Task: estimate the DD-r²SCAN result for a vacancy of Zr in HfZrO4 in Pc (net spin 0 μB at charge 0 and 1 μB at charge -1) (remark: the same atoms are lower as another defect; a lower electronic state was found; one vibration describes it poorly; the carrier changes its orbital on the way; the host also self-traps holes; such barriers missed their lab check, and real ones can be far lower).
Answer: classical capture barrier from the configuration-coordinate curves (hole capture at charge -1) 0.35 eV and Marcus capture barrier (hole capture at charge -1) 0.20 eV

Task: estimate the HISS result for substitutional Ni in diamond cubic Si (net spin 1 μB at charge -1 and 2 μB at charge -2) (remark: the spin is unsure; the carrier changes its orbital on the way; from an extrapolated curve; such barriers missed their lab check, and real ones can be far lower).
Answer: classical capture barrier from the configuration-coordinate curves (hole capture at charge -2) 1.16 eV

Q: What does DD-r²SCAN give for a Sn–vacancy defect pair (Sn$_\text{In}$–Va$_\text{O}$) in InGaZnO$_4$ in P2/m, no. 10 (with its cations ordered, on the In site with 6 O neighbours at a mean 2.19 Å and the O site with 1 Ga + 3 In neighbours at a mean 2.15 Å, net spin 0 μB at charge +3 and 1 μB at charge +2, in a metastable form at charge +2) (remark: one charge is never the lowest (negative U); the pair isn't bound at some charges; one vibration describes it poorly; from an extrapolated curve; such barriers missed their lab check, and real ones can be far lower)?
A: The classical capture barrier from the configuration-coordinate curves (electron capture at charge +3) is 0.00 eV, the Marcus capture barrier (electron capture at charge +3) is 0.00 eV and the Marcus capture barrier (hole capture at charge +2) is 0.79 eV.

Task: estimate the DD-r²SCAN result for Cr on Zr's site in monoclinic ZrO2 in P21/c (net spin 0 μB at charge +2 and 1 μB at charge +1) (remark: the same atoms are lower as another defect; the spin is unsure; a lower electronic state was found; the host also self-traps holes; such barriers missed their lab check, and real ones can be far lower).
Answer: classical capture barrier from the configuration-coordinate curves (hole capture at charge +1) 0.08 eV and Marcus capture barrier (hole capture at charge +1) 0.07 eV

Task: estimate the DFT (r2SCAN) result for Rh at an interstitial site in 4H-SiC (net spin 1 μB at charge +2 and 2 μB at charge +1) (remark: the spin is unsure; the carrier changes its orbital on the way; from an extrapolated curve; such barriers missed their lab check, and real ones can be far lower).
Answer: classical capture barrier from the configuration-coordinate curves (hole capture at charge +1) 0.08 eV

Q: What does DD-r²SCAN give for Bi on Hf's site in monoclinic HfO2 in P21/c (net spin 1 μB at charge 0 and 0 μB at charge -1) (remark: one charge is never the lowest (negative U); the host also self-traps holes; such barriers missed their lab check, and real ones can be far lower)?
A: The classical capture barrier from the configuration-coordinate curves (hole capture at charge -1) is 0.73 eV and the Marcus capture barrier (hole capture at charge -1) is 0.52 eV.

Q: What does hybrid DFT (HSE06) give for Ge on Al's site in wurtzite AlN in P63mc (net spin 0 μB at charge +1 and 1 μB at charge 0) (remark: one charge is never the lowest (negative U); from an extrapolated curve; such barriers missed their lab check, and real ones can be far lower)?
A: The classical capture barrier from the configuration-coordinate curves (electron capture at charge +1) is 0.17 eV and the Marcus capture barrier (electron capture at charge +1) is 0.19 eV.

Q: What does hybrid DFT (HSE06) give for a vacancy of N next to interstitial H in wurtzite GaN in P63mc (net spin 0 μB at charge +2 and 1 μB at charge +1) (remark: one charge is never the lowest (negative U); one vibration describes it poorly; from an extrapolated curve; such barriers missed their lab check, and real ones can be far lower)?
A: The classical capture barrier from the configuration-coordinate curves (electron capture at charge +2) is 0.04 eV, the Marcus capture barrier (electron capture at charge +2) is 0.05 eV and the Marcus capture barrier (hole capture at charge +1) is 0.43 eV.

Q: What does HISS give for Ru at an interstitial site in sapphire (Al$_2$O$_3$) (net spin 2 μB at charge 0 and 1 μB at charge -1) (remark: the spin is unsure; a lower electronic state was found; one charge is never the lowest (negative U); one vibration describes it poorly; such barriers missed their lab check, and real ones can be far lower)?
A: The classical capture barrier from the configuration-coordinate curves (electron capture at charge 0) is 0.55 eV.

Q: What does DD-r²SCAN give for a N antisite on the Si site in beta-Si$_3$N$_4$ (net spin 1 μB at charge -2 and 0 μB at charge -3) (remark: such barriers missed their lab check, and real ones can be far lower)?
A: The classical capture barrier from the configuration-coordinate curves (electron capture at charge -2) is 0.25 eV, the Marcus capture barrier (electron capture at charge -2) is 0.03 eV and the Marcus capture barrier (hole capture at charge -3) is 0.82 eV.

Q: What does DFT (r2SCAN) give for a vacant O site in β-Ga$_2$O$_3$ in C2/m, no. 12 (on the O site with 3 Ga neighbours at a mean 1.91 Å, net spin 1 μB at charge +1 and 0 μB at charge 0, in a metastable form at charge 0) (remark: one charge is never the lowest (negative U); from an extrapolated curve; such barriers missed their lab check, and real ones can be far lower)?
A: The classical capture barrier from the configuration-coordinate curves (electron capture at charge +1) is 0.00 eV.

Task: estimate the hybrid DFT (HSE06) result for a P atom occupying an O lattice site in bixbyite In$_2$O$_3$ (net spin 1 μB at charge +4 and 0 μB at charge +3) (remark: it has rearranged away from the named sites; one charge is never the lowest (negative U); one vibration describes it poorly; from an extrapolated curve; such barriers missed their lab check, and real ones can be far lower).
Answer: classical capture barrier from the configuration-coordinate curves (electron capture at charge +4) 0.16 eV

Task: estimate the DFT (r2SCAN) result for Ir at an interstitial site in ZB GaAs (net spin 1 μB at charge +2 and 2 μB at charge +1) (remark: the spin is unsure; from an extrapolated curve; such barriers missed their lab check, and real ones can be far lower).
Answer: classical capture barrier from the configuration-coordinate curves (hole capture at charge +1) 0.00 eV

Task: estimate the DD-r²SCAN result for H at an interstitial site in sinoite (Si$_2$N$_2$O) (net spin 0 μB at charge +1 and 1 μB at charge 0) (remark: a lower electronic state was found; one charge is never the lowest (negative U); the carrier changes its orbital on the way; one vibration describes it poorly; from an extrapolated curve; such barriers missed their lab check, and real ones can be far lower).
Answer: classical capture barrier from the configuration-coordinate curves (electron capture at charge +1) 0.04 eV, Marcus capture barrier (electron capture at charge +1) 0.11 eV and Marcus capture barrier (hole capture at charge 0) 0.03 eV

Q: What does HISS give for a Fe atom occupying a Si lattice site in α-quartz SiO$_2$ (net spin 5 μB at charge -1 and 4 μB at charge -2) (remark: such barriers missed their lab check, and real ones can be far lower)?
A: The classical capture barrier from the configuration-coordinate curves (electron capture at charge -1) is 0.01 eV and the Marcus capture barrier (electron capture at charge -1) is 0.01 eV.

Task: estimate the HISS result for a S atom occupying an O lattice site in MgO in Fm-3m, no. 225 (net spin 1 μB at charge +1 and 0 μB at charge 0) (remark: the carrier changes its orbital on the way; from an extrapolated curve; such barriers missed their lab check, and real ones can be far lower).
Answer: classical capture barrier from the configuration-coordinate curves (hole capture at charge 0) 0.00 eV